Task: estimate the SevenNet-l3i5 (machine-learned potential) result for ScBi2O4Cl [P4/mmm].
Answer: ΔH_f -1.95 eV/atom

Task: estimate the hybrid DFT (HSE06) result for Cs2TaOBr5 [I4mm].
Answer: ΔH_f -1.80 eV/atom

Q: What does hybrid DFT (HSE06) give for Ag2ZnGeSSe3 [Cm]?
A: The ΔH_f is -0.42 eV/atom.

Task: estimate the DFT (r2SCAN) result for Na2NiPbO4 [P2/m].
Answer: ΔH_f -1.39 eV/atom

Task: estimate the RPA@r²SCAN result for HfWO4 [I-4m2].
Answer: ΔH_f -2.58 eV/atom

Q: What does DFT (PBEsol) give for LaMoAl4 [Pmma]?
A: The ΔH_f is -0.25 eV/atom.

Q: What does hybrid DFT (HSE06) give for Al3B2Sb5 [I-4m2] (remark: doubtful: it includes the strain energy of another functional's geometry)?
A: The ΔH_f is 0.11 eV/atom.

Task: estimate the SevenNet-l3i5 (machine-learned potential) result for Pt3ZnPbSb [P1] (remark: doubtful: it relaxed to a cell whose proportions differ from the given one's by over 8%).
Answer: ΔH_f -0.34 eV/atom

Q: What does r²SCAN+D3(BJ) give for Na2HgSiSSe3 [Cm] (remark: doubtful: it includes the strain energy of another functional's geometry)?
A: The ΔH_f is -0.83 eV/atom.

Task: estimate the DFT (r2SCAN) result for GeSn6C [Amm2].
Answer: ΔH_f 0.43 eV/atom

Q: What does OFR2 give for Ti2SiMoC4 [P3m1] (remark: doubtful: it includes the strain energy of another functional's geometry)?
A: The ΔH_f is -0.08 eV/atom.

Q: What does DFT (r2SCAN) give for CoNi3 [I4/mmm]?
A: The ΔH_f is 0.00 eV/atom.

Q: What does MACE-MPA-0 (machine-learned potential) give for ScGeNO2 [I212121]?
A: The ΔH_f is -1.83 eV/atom.

Q: What does optPBE-vdW give for La4GaSnGe4 [P4/m]?
A: The ΔH_f is -0.78 eV/atom.

Task: estimate the DFT (r2SCAN) result for La2GeCl2 [R-3m] (remark: doubtful: it includes the strain energy of another functional's geometry).
Answer: ΔH_f -1.98 eV/atom

Q: What does DFT (r2SCAN) give for Li3PS4 [I-42m]?
A: The ΔH_f is -1.10 eV/atom.

Task: estimate the DFT (PBEsol) result for ZnTiH6 [Fm-3m].
Answer: ΔH_f 0.35 eV/atom

Task: estimate the DFT (PBEsol) result for Cd4SnSe2Te3 [R3m].
Answer: ΔH_f -0.35 eV/atom

Q: What does WC give for Fe3Pt2Pd3 [P-4m2] (remark: doubtful: it includes the strain energy of another functional's geometry)?
A: The ΔH_f is -0.10 eV/atom.

Task: estimate the DFT (PBEsol) result for PbCu3S2Se2 [Fmm2].
Answer: ΔH_f -0.23 eV/atom

Task: estimate the MACE-MPA-0 (machine-learned potential) result for Y4O3 [I4/mmm].
Answer: ΔH_f -2.51 eV/atom

Task: estimate the DFT (PBEsol) result for TiCu3 [Pm-3m].
Answer: ΔH_f 0.12 eV/atom

Task: estimate the DFT (PBEsol) result for H4MnAs3NS6 [R3].
Answer: ΔH_f -0.31 eV/atom

Task: estimate the DFT (r2SCAN) result for Ba2Ag6In [P-3m1].
Answer: ΔH_f -0.21 eV/atom